At the DFT (PBEsol) level, Pb₃SnO (Pm3̄m, No. 221) shows a bulk modulus B0 of 62 GPa.